DFT results

rev-vdW-DF2 run on pristine Ir(111) slab, band of the C-C stretch of CH3 bonded to C (2 modes per cell) at the reacting site after the step ZnEt2 → ZnEt* + Et*, 1.0 nm² supercell (remark: not checked against measurements; the product may have lower forms) finished: out-of-plane IR intensity per cell = 7.1 km/mol